Li₂HfZnIn₂ (space group I4mm) | optB86b-vdW (remark: doubtful: it includes the strain energy of another functional's geometry) | alloy formation enthalpy from the P4/mmm parent compounds Li₂HfZn₃ and Li₂HfIn₃ -3.267 meV per atom